DFT results

DFT (r2SCAN) predicts that Nb segregant at the N-terminated Mo(110)/WC-type TaN(0001) coincidence interface (substitution at the most open Mo site, coverage one solute per 1.05 nm², 15 and 14 surface cells matched, relative rotation 0.4°, TaN strained 1.4% and -0.7%) (remark: not checked against measurements; an idealized interface, with no sites tried inside the TaN) has an E_seg vs. substitutional solute in bulk Mo (E_seg < 0: segregation favored) of 0.07 eV.
BEEF-vdW on rev-vdW-DF2 geometries gives an ordered monolayer of the alcohol C12H26O (R-OH → RO* + H*, R = dodecyl, H* on a surface anion) on clean rutile SnO2 (110) surface (3.11 molecules/nm², 2 per cell) (remark: this kind of calculation missed its lab check; sensitive to the slab's thickness; such changes were mostly too negative) a ΔΦ (vacuum level shift, no band bending) of -1.14 eV.
HSE06 ΔSCF on r²SCAN geometries predicts that the metal atom (of those within 4 Å) whose 1s level changes most at interstitial H (charge +1) in In-Zn-O in the amorphous phase (In:Zn at. ratio 2:1) (remark: not checked against measurements; a learned potential made the glass; some sites aren't minima in HSE06; some sites include a lasting rearrangement of the glass) has a site-to-site variation (1σ) in the Zn 2p core-level shift across the 14 sites where the atom in question is Zn of 0.23 eV.
DFT (r2SCAN) predicts that Pca21 HfO2 with Se replacing 1.56% of the anions (mechanically free, Hf32O63Se cell, monodomain, long axis as 1, polarization as 3, sign of P taken from the fluorite reference) (remark: not checked against measurements) has an elastic stiffness constant C44 of 91 GPa, an elastic stiffness constant C55 of 89 GPa and an elastic stiffness constant C66 of 130 GPa.
PBEsol at r²SCAN's lattice predicts that a silicon-for-aluminum substitution in rhombohedral lanthanum aluminium oxide [R-3c] (charge +1, S6 symmetry, atom: the defect's Si, with 6 O as neighbours) has an Einstein wavenumber ν̃_E in the stiffest direction with the remaining atoms held fixed of 479 cm^-1.
LAK on r²SCAN geometries predicts that an O atom (bonded to 2 In and 1 Zn; 2.67 Å from the defect) at interstitial H (charge +1; as a hydroxyl; nearest metals Zn at 2.4 Å, In at 2.5 Å, Zn at 2.7 Å, In at 2.7 Å and Ga at 3.0 Å) in amorphous mixed oxide of indium, gallium and zinc in the atomic proportions 2:1:3 (remark: such values missed their lab check; a learned potential made the glass; includes a lasting rearrangement of the glass) has a nuclear quadrupole coupling constant C_Q of ¹⁷O of 4.54 MHz.
ωB97M-V//ωB97X-D3(BJ) predicts that the precursor complex in the gas-phase ligand metathesis of RuHCl(CO)3 with SiH4 giving RuH2(CO)3 and SiH3Cl (multiplicity: singlet) (remark: not checked against measurements) has a relative enthalpy at 298 K (vs. separated reactants) of -49.1 kJ mol⁻¹.
LAK on r²SCAN geometries predicts that bulk GaAs (F-43m) in which 3.12% of the gallium sites are occupied by thallium (impurity density 6.9×10²⁰ cm⁻³) (without spin-orbit coupling, periodic arrangement of neutral dopant atoms, undoped bulk r2SCAN cell dimensions) (remark: not checked against measurements) has a ratio of free-carrier concentration in the host bands to dopant concentration of 0.00.
HSE06 on r²SCAN geometries predicts that an O atom (bonded to 1 In and 2 Zn; to 2 In and 2 Zn without the defect; 3.62 Å from the defect) at interstitial H (charge -1; as H on metal; nearest metals In at 1.9 Å, Zn at 2.0 Å, In at 2.2 Å, In at 3.0 Å and In at 3.4 Å) in amorphous In-Zn oxide (In:Zn = 1:1) (remark: such values missed their lab check; a learned potential made the glass; usually not the lowest form at this charge; includes a lasting rearrangement of the glass) has a nuclear quadrupole coupling constant C_Q of ¹⁷O of -2.33 MHz.
RPBE//rev-vdW-DF2 predicts that the reaction Al(CH2CHCH2)(N(CH3)2)2* → Al(CH2CHCH2)(N(CH3)2)* + N(CH3)2* on Al-terminated Ni2Al3(10-11) has an activation energy from the adsorbed reactant of 0.60 eV and a transition-state energy referenced to the vapour-phase reactant of -0.85 eV.
r²SCAN+rVV10 gives the band of the C-H stretch of CH bonded to two C and N (2 modes per cell) at the reacting site after the step SiH3(NiPr2) → SiH3* + NiPr2* on pristine Mo(110) (A_cell = 1.1 nm²) (remark: the product may have lower forms) an avg. bond length (stretching bonds) of 1.123 Å and a Cartesian force constant of the bonded pair projected onto the bond axis of 20.4 eV/Å².
rev-vdW-DF2 predicts that the band of the Si-O stretch of O bonded to Al and Si (mixed with the bend of OH bonded to Al and Si; one mode per cell) at the reacting site after the step O-SiMe3* + AlMe2(OiPr) → O-AlMe(OiPr)* + SiMe4 (earlier: SiMe3(NMe2) binds at O-H and loses NMe2 as HNMe2) on low-cristobalite SiO2(101) (single-silanol coverage: 4.9 nm⁻²) (A_cell = 1.6 nm²) (remark: the product may have lower forms) has an avg. bond length (stretching bonds) of 1.599 Å.
hybrid DFT (HSE06) gives a bismuth-for-boron substitution in cubic boron monophosphide a no-phonon line energy for electron trapping by the defect in charge state +2 of 1.13 eV, a relaxation energy E_rel (electron capture, initial charge +2) of 0.10 eV, a mean energy of the phonons coupled to electron capture by a center of charge +2 of 63 meV, a lower limit of the Huang-Rhys parameter for electron capture at q = +2 of 1.5, a classical nonradiative multiphonon (NMP) barrier for electron capture in charge state +2 of 2.83 eV and a luminescence peak if a centre of charge +2 captures an electron radiatively of 1.04 eV.
LAK with a full core hole on r²SCAN geometries gives an O atom (neighbours Ga at 1.92 Å (which has 4 O), Ga at 1.93 Å (4 O), Zn at 2.22 Å (4 O), Zn at 2.25 Å (4 O); 1.72 Å from the defect) at an O vacancy (charge +2; the missing O was bonded to 2 Ga and 1 Zn; nearest metals Ga at 2.0 Å, Zn at 2.1 Å, Zn at 2.7 Å, Ga at 3.2 Å and Ga at 3.2 Å) in amorphous mixed oxide of indium, gallium and zinc in the atomic proportions 2:3:1 (smeared by 1 eV, energy axis anchored to the peak position measured for ZnO) (remark: not checked against measurements; a learned potential made the glass; includes a lasting rearrangement of the glass) an O K-edge absorption cross section at the 1st of 2 peaks of 1.48 Mb and an O K-edge XAS intensity at the top of peak 2 of 2 (as a cross section) of 1.00 Mb.
TASK gives an N vacancy near the interface of SiO2 on Si3N4 (model 2) (d = 4.9 Å from interface 2 into a-Si3N4, local coordination 3 × Si) (remark: one site in one model; the glass itself may hold the carrier; its rebonding leaves an atom further out short of a bond; the same calculation in HSE06 missed its lab check) an Et − Ev (+3/+1), a-Si3N4 of 0.87 eV.
DFT (r2SCAN) gives interstitial tungsten (W_i) diffusion in zirconium(IV) silicate [I41/amd] (path: the lowest for long-range travel along one line, charge +2) (remark: a change of spin could lower the barrier; the supercell may bias an open shell's anisotropy; not checked against measurements) a migration barrier at a hydrostatic volumetric strain of -1.5% of 1.192 eV, a migration barrier at a hydrostatic volumetric strain of +1.5% of 1.052 eV, an Em at -2% biaxial (001) in-plane strain of 1.408 eV, an Em at +2% biaxial (001) in-plane strain of 0.811 eV, a minimum hopping barrier among orientations at ε = -1% under uniaxial stress σ ∥ [100] of 1.247 eV and a minimum hopping barrier among orientations at ε = +1% under uniaxial stress σ ∥ [100] of 1.098 eV.
RPBE on r²SCAN geometries predicts that the recoil ejection of Ge from the surface of H/Ge(100)-(2×1) (two H per dimer, one on each atom) (Ge launched straight out along the surface normal, 4×Ge-Ge bonds, 2.72 Å under the highest atom, A = 1.28 nm², T = 0 K) (remark: the same calculation in r2SCAN missed its lab check on differences between elements' cohesive energies) has an energy to remove a neutral Ge atom to infinity without relaxation of 6.47 eV.
r²SCAN+rVV10 predicts that the reaction InCH3(g) → InCH3* (adsorption of a growth species) on AlN(0001):H (75% H coverage of the top-layer atoms, lateral cell area 1.00 nm²) (remark: not checked against measurements) has an Ead (< 0 for a bound adsorbate) of -2.74 eV.
DD-r²SCAN + one-dimensional multiphonon theory with HSE06 coupling predicts that C on O's site next to Sn on Hf's site in monoclinic HfO2 [P21/c] (on the O site with 3 Hf neighbours at a mean 2.08 Å, net spin 1 μB at charge +3 and 0 μB at charge +2) (remark: it has rearranged away from the named sites; one charge is never the lowest (negative U); other routes probably dominate; such values missed their lab check badly, and real capture can be far faster) has a direct non-radiative multiphonon capture cross-section for electrons at 300 K, defect initially in charge state +3 of 3.2e-24 cm².
LAK on r²SCAN geometries predicts that a Ga atom (bonded to 4 O; 3.31 Å from the defect) at interstitial H (charge +1; as a hydroxyl; nearest metals Ga at 2.4 Å, Ga at 2.5 Å, In at 2.5 Å, Ga at 2.7 Å and Ga at 3.3 Å) in In-Ga-O in the amorphous phase (In:Ga at. ratio 1:5) (remark: such values missed their lab check; a learned potential made the glass) has a ⁷¹Ga QCC (C_Q) of 16.3 MHz.
hybrid DFT (HSE06) gives a sodium-for-zinc substitution complexed with a nitrogen-for-oxygen substitution in wurtzite zinc monoxide [P63mc] (charge -1, spin 1/2, about C3v symmetry, nucleus: Na with 3 O at 2.16 to 2.17 Å and 1 N at 2.30 Å, part of the defect, 2.3 Å from the atom with the most spin) (remark: the isotropic part lacks core polarization) an isotropic ²³Na HFCC of 38.7 MHz and an anisotropic HFCC b for Na-23 (A_parallel = a + 2b) of 9.03 MHz.
r²SCAN ΔSCF on r²SCAN+rVV10 geometries predicts that a surface O atom (bonded to H and 2 Al, and to Ga of the adsorbate; donating 2 H bonds to O; 0.1 Å above the adsorbate-free surface's top heavy atom) beside the adsorbed product of the step O-H* + GaEt3 → O-GaEt2* + C2H6 on hydroxylated α-Al2O3(0001) surface with 15.3 bridging OH groups per nm² (surface coverage 0.73 nm⁻²) (remark: its lab check passed, but had no case like this; the product may have lower forms) has a binding energy Eb of the oxygen 1s level with respect to the vacuum level of the surface without adsorbates (calibrated to one measured line) of 536.23 eV, an EB(O 1s) − EB(substrate O 1s) of 1.99 eV, an initial-state component of the O 1s binding energy shift with respect to the substrate line of 1.62 eV and a screening component of the substrate-referenced oxygen 1s binding-energy shift of 0.37 eV.
HSE06 on r²SCAN geometries predicts that an O atom (neighbours Ga at 1.84 Å (which has 4 O), Zn at 1.96 Å (4 O), Zn at 2.02 Å (4 O), Ga at 2.12 Å (4 O); 2.95 Å from the defect) at an O vacancy holding one H (charge +1; as H on metal; the missing O was bonded to 2 Ga and 1 Zn; nearest metals Zn at 1.9 Å, Ga at 2.0 Å, Ga at 2.4 Å, Zn at 3.2 Å and Ga at 3.3 Å) in Ga-Zn-O in the amorphous phase (Ga:Zn at. ratio 1:2) (remark: such values missed their lab check; a learned potential made the glass) has a nuclear quadrupole coupling constant C_Q of ¹⁷O of -1.86 MHz and an electric field gradient asymmetry parameter of 0.68.
HSE06 (partly with r²SCAN force constants) + T-matrix and Boltzmann transport predicts that a tungsten-for-gallium substitution in beta-gallium sesquioxide [C2/m] (on the octahedral Ga site, q = +2, 1 unpaired e⁻, free-carrier scattering neglected, Nd = 1×10²⁰ cm⁻³, averaged over directions) (remark: the same calculation in r2SCAN missed its lab check on dopants that give free carriers; the defect's scattering is probably a little low; leaves out scattering by the defect's spin or reorientation; probably a little high, from the phonon mesh) has a relative decrease in lattice thermal conductivity κL at 300 K of 20 % and a thermal resistivity increment ΔW (300 K) of 16 m K/kW.
DFT (r2SCAN) gives a Ga atom (bonded to 4 O at 1.81 to 1.89 Å) in In-Ga-O in the amorphous phase (In:Ga at. ratio 1:2) (melt-quench model no. 6, without defects) (remark: such values missed their lab check; a learned potential made the glass) a ⁷¹Ga QCC (C_Q) of 20.5 MHz and an electric field gradient asymmetry parameter of 0.68.
DD-r²SCAN gives a scandium-for-hafnium substitution in hafnium zirconate [Pc] (total magnetic moment 2 μB for q = +1 and 1 μB for q = 0) (remark: the same atoms are lower as another defect; the host also self-traps holes; such values missed their lab check) a vertical photoionization energy for hole emission from charge state +1 of 2.24 eV.
transition-state theory on PBEsol with r²SCAN+rVV10's prefactor predicts that an isolated Co adatom on Cu(100) under 3% biaxial compressive strain (remark: not checked against measurements) has an adatom hop rate per path along the easy diffusion direction at 25 °C of 10 s⁻¹, an adatom hop rate per path along the easy diffusion direction at 100 °C of 2100 s⁻¹, an adatom hop rate per path along the easy diffusion direction at 250 °C of 940000 s⁻¹ and an adatom hop rate per path along the easy diffusion direction at 400 °C of 2.8e+07 s⁻¹.
ωB97M-V//ωB97X-D3(BJ) predicts that the gas-phase oxidative addition Mo(CH2CHCHCH2)2 + SiH2Cl2 → MoH(CH2CHCHCH2)2(SiHCl2) (remark: this method missed its lab check on transition metals' reaction enthalpies; the bond is only partly broken in the product) has a ΔH_rxn at 298 K of -184.8 kJ mol⁻¹, a ΔrG(100 °C, 1 bar) of -109.9 kJ mol⁻¹, a ΔrG(200 °C, 1 bar) of -89.5 kJ mol⁻¹, a ΔrG(300 °C, 1 bar) of -69.1 kJ mol⁻¹ and a ΔrG(400 °C, 1 bar) of -48.9 kJ mol⁻¹.
r²SCAN with a full core hole gives an O atom (neighbours Ga at 1.89 Å (which has 4 O), In at 2.17 Å (6 O), In at 2.20 Å (6 O), In at 2.29 Å (5 O)) in amorphous mixed oxide of indium, gallium and zinc in the atomic proportions 3:1:1 (undefected host, quenched structure no. 6, broadening width 1 eV, energies corrected to reproduce the experimental peak in ZnO) (remark: such values missed their lab check; a learned potential made the glass) a photon energy at which the O K-edge absorption cross section first reaches 0.25 Mb of 531.81 eV, an O K-edge absorption centroid position in the 528–548 eV window of 538.69 eV, a location of the 1st of 3 maxima in the O K-edge absorption cross-section of 533.6 eV, an O K-edge absorption peak energy (2nd of 3 peaks) of 538.1 eV and an O K-edge absorption peak energy (3rd of 3 peaks) of 544.3 eV.
PBEsol on HSE06 geometries gives an interstitial copper atom complexed with substitutional tin in diamond cubic elemental silicon [Fd-3m] (charge 0, spin 1/2, about C2v symmetry, nucleus: Si with 3 Si at 2.34 to 2.37 Å, 1 Cu at 2.44 Å and 1 Sn at 2.59 Å, 2.44 Å from the atom with the most spin, mean of 2 alike) (remark: probably depends on the cell's size; the isotropic part lacks core polarization) an isotropic ²⁹Si hyperfine parameter A_iso of -27.2 MHz and an anisotropic part b of the silicon-29 hyperfine interaction (where A∥ = a + 2b) of 0.08 MHz.
DFT-PBEsol predicts that Rh_2/θ-TaN(0001) with 1 ML NH occupying the next N sites (lowest-energy structure found, unreacted with the surface) (remark: the same calculation in r2SCAN+rVV10 missed its lab check; a much lower form counts as reacted only by a slightly stretched bond; the intact adatom is only metastable; rests on an intact structure that is metastable against reacting with the surface; an idealized termination; the flat form isn't level) has a binding energy per atom relative to isolated adatoms (positive = bound) of 0.42 eV and a ΔE for detaching one adatom to infinite separation on the surface of 0.84 eV.
DFT (r2SCAN) gives an O atom (bonded to 1 In, 1 Ga and 2 Zn; 2.85 Å from the defect) at interstitial H (charge +1; as a hydroxyl; nearest metals Zn at 2.4 Å, Zn at 2.4 Å, In at 2.6 Å, Ga at 2.7 Å and In at 2.9 Å) in amorphous mixed oxide of indium, gallium and zinc in the atomic proportions 5:1:6 (remark: not checked against measurements; a learned potential made the glass; without the cell's charged background, about 0.2 eV higher per unit of positive charge; with the core hole its sign may differ) an initial-state O 1s core-level binding energy shift relative to the O average in the defect-free film of 1.06 eV and an O 1s binding energy shift in the initial-state approximation, relative to the same atom without the defect of 0.09 eV.